DFT results

FeHf₂Si in I-4m2, no. 119; TM; DOS within ~0.2 eV of E_F 0.774 states/eV per atom
ordered Ge₀.₅Sn₀.₂₅Si₀.₂₅O₂ in Imm2, no. 44; HSE06@PBE; calculated minimum direct band gap 3.732 eV
Cu₅Ni₃ in Cmmm, no. 65; GGA-PBEsol; mean atomic volume 10.9 Å³ per atom
RhPd3 in C2/m; HSE12s; calculated bandgap 0.00 eV
MgRuIn in Amm2, -1.2% biaxial strain in the (001) plane; OFR2 (remark: doubtful: the average over energy may be far from the value at the Fermi level itself, and can even change the other way); DOS within ~0.2 eV of E_F 0.414 states/eV per atom
Ac₂MgO₄ in I4/mmm, no. 139; r²SCAN; hole effective mass m_h* harmonically averaged over directions 1.479 m_0
Au3AgIn3Sb2 in I-4m2, -3% biaxial strain in the (110) plane; HSE (remark: doubtful); energy difference ΔE with respect to the unstrained lattice 9.354 meV per atom
S₆Si₅ in C2/m, no. 12; r²SCAN; DOS within ~0.4 eV of E_F 0.282 states/eV per atom
BaSb₃ in P2₁/c, no. 14, -2.4% (001) biaxial strain; HSE; calculated minimum direct band gap 1.048 eV; energy difference ΔE with respect to the unstrained lattice 5.990 meV per atom; average of the two in-plane principal stresses (tension taken as positive) -1.081 GPa
Sn₂Te₃ in P1, no. 1; GGA-PBEsol; mean atomic volume 30.6 Å³ per atom
ordered Hg₀.₈Zn₀.₂Se₀.₂Te₀.₈ in Cm, no. 8; PET-MAD-S 1.6 (machine-learned potential) (remark: without LO-TO splitting); highest phonon wavenumber at q = 0 (without LO–TO splitting) 200 cm^-1
C₃Cr₂Ta₂Ti₂ in C2/m, no. 12; MACE-MPA-0 (machine-learned potential); mean atomic volume 12.2 Å³ per atom
Cd₆PbSe₆SnTe₂ in Pm, no. 6; GGA-PBEsol; formation enthalpy -0.42 eV atom⁻¹
MoS₂Te₂V in R3m, no. 160; HSE06+D3(BJ); highest spin magnetic moment among all atomic sites 1.233 Bohr magnetons
CuAlTe₂ (copper aluminium ditelluride) in Pmn2₁, no. 31; SG4; bulk elastic modulus 56 GPa
CoAu2Ga2 in P3m1; PET-OMat-S (machine-learned potential) (remark: without LO-TO splitting); highest phonon wavenumber at q = 0 (without LO–TO splitting) 218 cm^-1
ordered Hf₀.₈Ti₀.₂SeTe in P3m1, no. 156; HSE; calculated bandgap 0.00 eV
corundum-type Mg₄O₉Ta₂, +2% (11-20) biaxial strain; r²SCAN0; calculated bandgap 7.03 eV
ordered In₂.₅Al₀.₅N₂P in P3m1, no. 156, +2% [11-20] uniaxial strain, lateral dimensions fixed; GGA-PBEsol; DOS within ~0.4 eV of E_F 0.101 states/eV per atom; energy difference ΔE with respect to the unstrained lattice 2.836 meV per atom; applied uniaxial stress (σ > 0 for tension) 2.761 GPa
Na2MnSnO4 in P2/m, spins ferromagnetic; r²SCAN; formation enthalpy -1.94 eV atom⁻¹
NbMoS4 in P-3m1; PET-OMat-S (machine-learned potential) (remark: doubtful: it includes the strain energy of another functional's geometry); formation enthalpy -0.93 eV atom⁻¹
Al₃Ti₅ in Cmmm, no. 65; r²SCAN; calculated bandgap 0.00 eV
COSe in R3m, no. 160, at the lattice parameters of COS; r²SCAN+D3(BJ); elastic constant C33 58.80 GPa; elastic constant C44 4.11 GPa; polycrystalline Poisson's ratio ν (Hill average) 0.278
ordered PbS₀.₂₅Se₀.₅Te₀.₂₅ in Cccm, no. 66; DFT-LDA; energy difference ΔE with respect to the I-4m2 ordered configuration -10.63 meV per atom